Simulation summary

At the DD-RSH-CAM + a hydrogenic model with r2SCAN's band mass level, the Alᵢ defect in rhombohedral MoS₂ (remark: a lower state may be missing; this method missed its lab check) shows an E(+1/0) - E_VBM of 1.25 eV and an E_CBM - E(+1/0) of 0.08 eV. According to DD-r2SCAN, Li on Al's site next to Y on Al's site in wurtzite AlN (space group P63mc) (in its lowest form at each charge) (remark: not checked against measurements) has an E(−1/−2) - E_VBM of 2.48 eV, a pressure coefficient of ε(-1/-2) − E_V of 9 meV/GPa and a pressure coefficient of the energy separation from the (-1/-2) level up to the CBM of 35 meV/GPa. At the r2SCAN+rVV10+SOC level, interstitial Ti inside the layer in free-standing monolayer TiS3 (remark: a carrier spreads over the cell; the same atoms are lower as another defect; such values missed their lab check) shows an E(+1/0) - E_VBM of 0.25 eV, an E_CBM - E(+1/0) of 0.27 eV and an ε(+1/0) vs. vacuum of -5.34 eV. At the HSE level, the v_Si–Hᵢ complex in zinc-blende SiGe (ordered compound, not a random alloy, M_tot(q = 0) = 1 μB, M_tot(q = -1) = 2 μB) (remark: the spin is unsure) shows an E(0/−1) - E_VBM of 0.45 eV and an E_CBM - E(0/−1) of 0.65 eV. According to HSE, O interstitial in amorphous In-Ga-Zn-O (In:Ga:Zn = 2:1:2) (at a site where it rests at charge 0 as a peroxide ion, with O bonded to Zn at 2.10 Å, In at 2.20 Å, In at 2.23 Å, and O bonded to In at 2.30 Å, In at 2.41 Å, In at 2.44 Å) (remark: a learned potential made the glass; not checked against measurements, and a related check on crystals missed; one site in one model) has an E(0/−2) - E_VBM of 1.49 eV. According to DD-RSH-CAM, the Se_O defect in HfZrO₄ (space group P1̄) (ordered alloy, 2i site coordinated by 1 Hf, 2 Zr and 1 O, mean distance 2.20 Å) has an E(+4/+2) - E_VBM of 2.38 eV, an E_CBM - E(+4/+2) of 4.14 eV, an E(+2/0) - E_VBM of 3.02 eV and an E_CBM - E(+2/0) of 3.50 eV. According to DD-r2SCAN, the Ge_Si–Se_Si complex in Si-I (spin-polarized, total moment 0 μB at charge state +2 and 1 μB at charge state +1) has an E(+2/+1) - E_VBM of 0.49 eV and an E_CBM - E(+2/+1) of 0.66 eV. According to r2SCAN+rVV10, Co_Mo with an adjacent Se vacancy in freestanding single-layer 2H-MoSe₂ (remark: such values missed their lab check) has an E(−1/−2) - E_VBM of 1.80 eV, an E_CBM - E(−1/−2) of -0.23 eV and an ε(-1/-2) vs. vacuum of -3.78 eV. At the HSE level, the N_O–S_O complex in monoclinic HfO₂ (lowest-energy configuration for each charge state) (remark: its two charges lie on unlike sites or axes; not checked against measurements) shows an E(+1/−1) - E_VBM of 2.93 eV, a pressure coefficient of ε(+1/-1) − E_V of -2 meV/GPa and a pressure coefficient of the energy separation from the (+1/-1) level up to the CBM of 2 meV/GPa. According to DD-RSH-CAM, the Ag_Al defect in GaAl₃P₄ (space group P4̄3m) (atomically ordered alloy) (remark: less sure for a partly filled d or f shell) has an E(+1/0) - E_VBM of 0.32 eV, an E_CBM - E(+1/0) of 2.14 eV, an E(0/−1) - E_VBM of 0.91 eV, an E_CBM - E(0/−1) of 1.56 eV, an E(−1/−2) - E_VBM of 1.28 eV and an E_CBM - E(−1/−2) of 1.18 eV. At the r2SCAN with HSE06 band edges level, the Mo_In defect in InAl₃P₄ (space group P4̄3m) (atomically ordered alloy) (remark: less sure for a partly filled d or f shell; the host's gap may be too narrow) shows an E(+1/0) - E_VBM of 1.51 eV, an E_CBM - E(+1/0) of 0.89 eV, an E(0/−1) - E_VBM of 2.08 eV and an E_CBM - E(0/−1) of 0.32 eV. At the DD-r2SCAN level, Os on Al's site in α-Al2O3 (space group R-3c) (in its lowest form at each charge) (remark: not checked against measurements) shows an E(0/−1) - E_VBM of 6.07 eV, a pressure coefficient of ε(0/-1) − E_V of 9 meV/GPa and a pressure coefficient of the energy separation from the (0/-1) level up to the CBM of 41 meV/GPa. At the r2SCAN with HSE06 band edges level, the Ag_Al defect in YAl₃N₄ (space group Cm) (alloy with ordered site occupancy, 2a crystallographic site with 4 adjacent nitrogen atoms, 1.96 Å away on average) (remark: less sure for a partly filled d or f shell; a charge may not be stable; an unsure finite-size correction; the carriers may be the host's own; the host's gap may be too narrow) shows an E(+4/+3) - E_VBM of 0.23 eV and an E_CBM - E(+4/+3) of 3.48 eV. According to G₀W₀@r2SCAN + r2SCAN relaxation energies, interstitial Ag in B4C (space group Cm) (remark: a lower state may be missing; less sure for a partly filled d or f shell; the host's gap may be too narrow; not converged with the cell's size; not checked against measurements) has an E(+1/−1) - E_VBM of 2.74 eV. According to HISS, the Ti_Zr defect in monoclinic ZrO₂ (space group P2₁/c) (spin-polarized, total moment 2 μB at charge state +2 and 1 μB at charge state +1) (remark: the same atoms are lower as another defect; the host itself traps this carrier about as well; this method missed its lab check) has an E(+2/+1) - E_VBM of 0.77 eV and an E_CBM - E(+2/+1) of 5.36 eV. According to r2SCAN with HSE06 band edges, the Mnᵢ defect in tetragonal BaTiO₃ (space group P4mm) (remark: the perfect host is probably unstable at 0 K; a lower state may be missing; less sure for a partly filled d or f shell; the host's gap is unsure) has an E(+3/+2) - E_VBM of 2.76 eV and an E_CBM - E(+3/+2) of 0.54 eV.